Simulation summary

## orthorhombic CuRb2Br2Cl2 in Cmce
r²SCAN+rVV10 results
formation energy per atom: -1.5 eV atom⁻¹